Simulation summary

We ran r2SCAN+U on Sr4Ca3MnO8 (R-3m) and found that its shortest Mn–O distance is 2.39 Å, its shortest Ca–O distance is 2.42 Å and its shortest Sr–O distance is 2.52 Å.

When RbTl$_{2}$TaCl$_{8}$ (P2/m) is calculated with r2SCAN+rVV10, the shortest Ta–Cl distance is 2.33 Å, the shortest Tl–Cl distance is 2.89 Å and the shortest Rb–Cl distance is 3.36 Å.

We ran r2SCAN on AlP (P4$_{2}$/mnm) and found that its shortest Al–P distance is 2.36 Å.

We ran r2SCAN on VWCrRh$_{9}$ (R3m) and found that its shortest Cr–Rh distance is 2.63 Å, its nearest-neighbour spacing d(Rh–Rh) is 2.65 Å, its shortest V–Rh distance is 2.65 Å and its shortest W–Rh distance is 2.66 Å.

When K$_{2}$Bi$_{2}$SnS$_{6}$ (C2/m) is calculated with r2SCAN+rVV10, the shortest Sn–S distance is 2.55 Å, the shortest Bi–S distance is 2.80 Å and the shortest K–S distance is 3.16 Å.

When YCr$_{2}$C$_{2}$ (Fddd) is calculated with r2SCAN, the shortest Cr–C distance is 1.95 Å and the shortest Y–C distance is 2.53 Å.

We ran r2SCAN+rVV10 on CsTl$_{2}$AgCl$_{4}$ (Cmcm) and found that its shortest Ag–Cl distance is 2.58 Å, its shortest Tl–Cl distance is 3.07 Å and its shortest Cs–Cl distance is 3.46 Å.

When Y8In (I4/mmm) is calculated with r2SCAN, the shortest Y–In distance is 3.37 Å and the nearest-neighbour spacing d(Y–Y) is 3.41 Å.

When Zr$_{5}$Ge$_{2}$Te$_{2}$ (Cmce) is calculated with r2SCAN, the nearest-neighbour spacing d(Ge–Ge) is 2.67 Å, the shortest Zr–Ge distance is 2.76 Å and the shortest Zr–Te distance is 2.94 Å.

We ran r2SCAN+U on Ce$_{4}$O$_{3}$Cl$_{4}$ (Pmm2) and found that its shortest Ce–O distance is 2.35 Å and its shortest Ce–Cl distance is 3.10 Å.

We ran r2SCAN on YRhAg2 (I4/mmm) and found that its nearest-neighbour spacing d(Ag–Ag) is 2.80 Å and its shortest Y–Rh distance is 2.80 Å.

We ran r2SCAN on La$_{5}$Mg$_{4}$Sn (P4/mmm) and found that its shortest La–Sn distance is 3.40 Å and its shortest La–Mg distance is 3.41 Å.

We ran r2SCAN on Sc$_{2}$MgIn$_{2}$ (P4/mbm) and found that its nearest-neighbour spacing d(In–In) is 2.85 Å, its shortest Mg–In distance is 2.94 Å and its shortest Sc–In distance is 2.95 Å.

When TiPdPtIn (F$\bar{4}$3m) is calculated with r2SCAN, the shortest Pd–In distance is 2.78 Å, the shortest Ti–Pd distance is 2.78 Å and the shortest Ti–Pt distance is 2.78 Å.

We ran r2SCAN+rVV10 on Fr2TlCuBr6 (Fm-3m) and found that its shortest Cu–Br distance is 2.59 Å, its shortest Tl–Br distance is 2.85 Å and its shortest Fr–Br distance is 3.85 Å.

We ran r2SCAN+U+rVV10 on CsTl2Mn3Cl9 (R-3m) and found that its shortest Mn–Cl distance is 2.49 Å, its shortest Cs–Cl distance is 3.53 Å and its shortest Tl–Cl distance is 3.53 Å.